{"compound": "c-indium sesquioxide", "system": "substitutional S impurity at the O site (S_O), charge +3, spin 1/2, about C1 symmetry, nucleus: In with 4 O at 2.04 to 2.11 Å and 1 S at 2.51 Å, 2.51 Å from the atom with the most spin", "method": "r2SCAN on HSE06 geometries", "remark": "this charge is never the stable one; the isotropic part lacks core polarization", "isotropic hyperfine coupling constant a_iso for ¹¹⁵In [MHz]": -87.3, "anisotropic ¹¹⁵In hyperfine interaction constant b (A∥ = a + 2b) [MHz]": 12.6}